Compound	Symmetry	Functional	Remark	FrNaTe–FrLiTe mixing energy (P4/nmm endmembers as reference) [meV atom⁻¹]
Fr4NaLi3Te4	I-42m	r2SCANh	doubtful: it includes the strain energy of another functional's geometry	7.056